Simulation summary

Task: estimate the r2SCAN and r2SCAN+rVV10 result for C14H18O12S2Zn (P-1).
Answer: static dielectric constant ε0 4

Q: What does r2SCAN and r2SCAN+rVV10 give for RbPt2Se3 (R-3m)?
A: The static dielectric constant ε0 is 10.